compound & case & theory & remark & saddle-point energy measured from the neutral passivated site and a gas-phase NH3 molecule at infinite separation [eV] \\
\hline
•Ga≡N3 defect near the interface of SiO2 on polar-face GaN & 0.7 Å into the GaN from interface 1, the Ga face, (0001), of GaN against SiO2, total charge 0, reaction: among the atoms of Ga-H + NH3, a step that breaks Ga-H and N-H and forms Ga-N and H-H & r2SCAN+rVV10 & one path at one site in one model; a more direct path may be much lower; not checked against measurements & -0.27 \\